HSE run on MgO in Fm-3m, Li on Mg's site next to a vacancy of O, charge 0, spin 1/2, about C4v symmetry, nucleus: Mg with 5 O at 2.04 to 2.12 Å, 3.12 Å from the atom with the most spin, mean of 4 alike (remark: the isotropic part lacks core polarization) finished: isotropic HFCC of magnesium-25 = -13.0 MHz, anisotropic ²⁵Mg hyperfine coupling constant b (A∥ = a + 2b) = -1.47 MHz
PBEsol on HSE06 geometries run on 4H-SiC, Mg(Si)–O(C) center, 4H polytype, charge +1, spin 1/2, on the hexagonal site of C and the quasi-cubic site of Si, about C1 symmetry, nucleus: Mg with 3 C at 2.05 to 2.16 Å and 1 O at 2.09 Å, part of the defect, 2.16 Å from the atom with the most spin (remark: the isotropic part lacks core polarization) finished: isotropic HFCC of magnesium-25 = 3.18 MHz, anisotropic ²⁵Mg hyperfine coupling constant b (A∥ = a + 2b) = -2.65 MHz